{"formula": "Mo", "sg": "Im-3m", "case": "Sb on Mo's site at the ⟨100⟩ edge dislocation, Burgers vector ⟨100⟩, line along ⟨011⟩, glide plane (011), one defect per 8.9 Å of line", "xc": "PBEsol", "nearest-neighbor distance of Sb at the dislocation core [angstrom]": 2.64, "Löwdin charge on Sb at the dislocation core [e]": -0.10, "distance of the lowest-energy site from the dislocation core centre [angstrom]": 1.5, "percentage excess in Voronoi volume at its preferred site in the pristine core [%]": 23.7}